Simulation summary

compound; symmetry; system; functional; remark; common logarithm of the equilibrium F-to-host atom ratio in solid solution at 100 °C; common logarithm of the equilibrium F-to-host atom ratio in solid solution at 400 °C; common logarithm of the equilibrium F-to-host atom ratio in solid solution at 800 °C
Pd; Fm-3m; interstitial F, under 1 bar each of HF and H2, if no compound forms; r2SCAN+rVV10 on rescaled r2SCAN geometries; "not checked against measurements; run without spin, though r2SCAN would give the crystal moments"; -55.0; -32.4; -21.8